Simulation summary

DFT-PBEsol run on TiWCo4 (space group F-43m, #216) finished: mean density of states in a window of roughly ±0.4 eV centred on EF = 1.613 states/eV per atom, electron spin polarization in an energy window around EF = -5.87 %, maximum spin magnetic moment on a single atom = 0.229 μB
DFT-PBEsol run on PdPtGeSi (space group Pm, #6), 1/1 superlattice finished: mean density of states in a window of roughly ±0.4 eV centred on EF = 0.281 states/eV per atom
DFT (r2SCAN) run on Ta2W2GeSi7 (space group Pm, #6), 2/2 superlattice finished: mean density of states in a window of roughly ±0.4 eV centred on EF = 0.220 states/eV per atom
DFT-PBEsol run on PtPdTe2Se2 (space group Pm, #6) finished: mean density of states in a window of roughly ±0.4 eV centred on EF = 0.392 states/eV per atom
DFT-PBE run on TcNi (space group P4/nmm, #129), 2/2 superlattice finished: mean density of states in a window of roughly ±0.4 eV centred on EF = 1.281 states/eV per atom, directionally averaged bare plasma frequency = 6.862 eV, ωp (basal plane) = 7.325 eV, c-axis unscreened plasma energy = 5.827 eV, ρ × λ (directional average) = 4.573 10⁻¹⁶ Ω m², in-plane ρ0 × λ (⊥ c) = 4.109 10⁻¹⁶ Ω m²
DFT (LDA) run on Cu4CoNiSn2 (space group C2/m, #12), 2/2 superlattice finished: mean density of states in a window of roughly ±0.4 eV centred on EF = 0.561 states/eV per atom
SCAN run on MnCoAs4 (space group P2/m) finished: mean density of states in a window of roughly ±0.4 eV centred on EF = 0.396 states/eV per atom, electron spin polarization in an energy window around EF = -32.26 %, maximum spin magnetic moment on a single atom = 1.901 μB
DFT-PBEsol run on WMoN2 (space group P63/mmc) finished: mean density of states in a window of roughly ±0.4 eV centred on EF = 0.364 states/eV per atom
PW91 run on Cd2TeSe (space group P4/nmm, #129), 4/4 superlattice (remark: doubtful: the k-mesh, or the interpolation on it, may be too coarse) finished: mean density of states in a window of roughly ±0.4 eV centred on EF = 0.249 states/eV per atom
DFT-PBE run on Cd2MnNiS4 (space group P3m1, #156), 1/1 superlattice finished: mean density of states in a window of roughly ±0.4 eV centred on EF = 0.382 states/eV per atom, electron spin polarization in an energy window around EF = -21.65 %, maximum spin magnetic moment on a single atom = 4.159 μB
DFT-PBE run on CoNiSi4 (space group R-3m, #166) finished: mean density of states in a window of roughly ±0.4 eV centred on EF = 0.185 states/eV per atom
DFT-PBEsol run on PtPdSi2 (space group Pmc21) finished: mean density of states in a window of roughly ±0.4 eV centred on EF = 0.266 states/eV per atom
DFT-PBE run on Mg2CdAs2 (space group P-4m2) finished: mean density of states in a window of roughly ±0.4 eV centred on EF = 0.166 states/eV per atom
DFT (r2SCAN) run on ThSiTe (space group I4/mmm) finished: mean density of states in a window of roughly ±0.4 eV centred on EF = 0.235 states/eV per atom
AM05 run on YScIn (space group P3m1, #156), 4/4 superlattice (remark: doubtful) finished: mean density of states in a window of roughly ±0.4 eV centred on EF = 1.123 states/eV per atom
DFT-PBE run on TaNb3N4 (space group Pmm2, #25) finished: mean density of states in a window of roughly ±0.4 eV centred on EF = 0.201 states/eV per atom